compound & case & theory & remark & WF of the uncoated surface [eV] \\
\hline
bare Ir(111) substrate & ordered monolayer of the phosphonic acid C18H39O3P (R-PO(OH)2 → RPO3* + H2, R = octadecyl), 3.93 molecules/nm², 1 per cell & rev-vdW-DF2 & not checked against measurements & 5.78 \\